{"compound": "CdPt5As", "space_group": "P4/mmm", "system": "on the lattice of CdPt5P", "method": "HSE12", "calculated band gap [eV]": 0.00}